DFT results

SiSSe [Cmmm, #65] (pressure: 8 GPa) was studied in r2SCAN+D3(BJ), where its atomic volume equals 19.7 Å3/atom.

Within PET-OMat-S (machine-learned potential), TaRhPb [F-43m, #216] is found to have an atomic volume of 20.7 Å3/atom.